DFT results

When an O atom (bonded to Si and Cl of the surface) of reacted atomic O (turned into ClO (with Cl from the slab, on Si)) on (101) face of alpha-cristobalite (SiO₂) bearing 4.9 chlorine atoms per square nanometer (θ = 0.61 nm⁻²) is calculated with PBEsol ΔSCF on r²SCAN+rVV10 geometries (remark: not checked against measurements; other products may be lower; less sure, as electrons probably drifted into a level that the hole pulls down), the ΔBE(O 1s) vs. gas-phase H₂O (reference O bonded to 2 H) is -0.61 eV.
We ran LAK on r²SCAN geometries on melt-quenched amorphous InGaZnO₄ (quench rate 3 K/ps) (without defects) (remark: such values missed their lab check; a learned potential made the glass) and found that its mean absolute ¹⁷O quadrupolar coupling constant C_Q averaged over 7 quenched samples is 3.41 MHz, its mean ¹⁷O QCC magnitude (C_Q, lowest of 7 quenched configurations) is 3.12 MHz, its mean ¹⁷O QCC magnitude (C_Q, highest of 7 quenched configurations) is 3.59 MHz, its scatter (1σ) of the mean size of the quadrupole coupling C_Q of ¹⁷O (over 7 quenched samples) is 0.15 MHz, its mean size of the quadrupole coupling C_Q of ⁶⁷Zn (mean over 7 quenched samples) is 22.1 MHz and its mean size of the quadrupole coupling C_Q of ⁶⁷Zn (lowest of 7 quenched samples) is 20.9 MHz.
We ran ωB97M-V//r²SCAN+rVV10 on the etch step (*Si)SiF3 + HF(g) → *SiH + SiF4(g) (HF breaking the last Si-Si back bond; once the site has reacted with 2 F2) on F-terminated Si(100)-(2×1), one F per dimer atom (1.18 nm² slab cell) (remark: r2SCAN+rVV10 missed its lab check on barriers) and found that its barrier height measured from the adsorbed state is 1.68 eV, its transition-state energy relative to the separated reactants is 1.41 eV, its backward barrier from the adsorbed product state is 3.29 eV and its highest overall barrier between any state and a later state, with the desorption step counted is 1.68 eV.
We ran optB88-vdW//rev-vdW-DF2 on the reaction Mo(N(CH3)2)2* → Mo(CH3NCH2)(N(CH3)2)* + H* on Mo(321) (remark: this method puts whole depositions too far uphill) and found that its reaction energy at infinite separation of the adsorbed species is -0.87 eV.
When isopropoxodimethylaluminium adsorbed on a full inhibitor layer of bis(dimethylamino)dimethylsilane (bound by SiMe2(NMe2)2 → SiC6H17N2* + ½ H2; 1.9 per nm²) on Ru (0001), bare (in-plane cell area 1.57 nm²) is calculated with r²SCAN+rVV10 (remark: not checked against measurements), the energy of molecular adsorption, with negative values meaning bound is -1.27 eV.
We ran transition-state theory on rev-vdW-DF2//r²SCAN+rVV10 on the reaction GeH3* → GeH2* + H* (decomposition of an adsorbed fragment; the group's H moves to a surface Si atom that is three or more bonds from its site, and its Ge atom bonds to a surface Ge atom that is two bonds from its site) at the two atoms of one dimer (Si-GeH3 and Si-H) on otherwise clean Si(001)-2×1, with one Ge atom in the nearest like top site that isn't bonded to the site (2.36 nm² cell) (remark: r2SCAN+rVV10 missed its lab check on barriers; a bare dimer is flat rather than buckled in some state; a lower path may exist; a spin crossing wasn't calculated; a structure isn't fully relaxed) and found that its log10[k(400 °C)/s⁻¹] is 7.5, its log10[k(600 °C)/s⁻¹] is 8.7, its log10[k(800 °C)/s⁻¹] is 9.4 and its log10[k(1000 °C)/s⁻¹] is 9.9.
When a free-standing (111) film of 5 cation layers cut from polar orthorhombic (Pca21) HfO2 (polar axis c, with 1 × (O replaced by 2 F) on each face per 45 Å² cell) is calculated with r²SCAN+rVV10 (remark: not checked against measurements), the mean bond length of F bound to 1 cation (at the polarization's negative face) is 1.89 Å, the mean Bader charge of F bound to 1 cation (at the polarization's negative face) is -0.68 e, the average metal–fluorine bond distance for F bonded to 2 cations at the negatively poled surface is 2.15 Å, the average partial charge (Bader) of F with cation coordination number 2 at the negative polar surface is -0.76 e, the average metal–oxygen bond distance for O bonded to 2 cations at the negatively poled surface is 1.98 Å and the average partial charge (Bader) of O with cation coordination number 2 at the negative polar surface is -1.25 e.